DFT results

YRu<sub>2</sub>GeSi in I4mm by r2SCAN -> Y 4d electron count per atom (filled states) 1.9, yttrium 4d band centre (filled states only, Fermi level at zero) -2.67 eV, Ru 4d electron count per atom (filled states) 7.5, ruthenium 4d band centre (filled states only, Fermi level at zero) -2.36 eV, Ge 4s electron count per atom (filled states) 1.3, germanium 4s band centre (filled states only, Fermi level at zero) -9.35 eV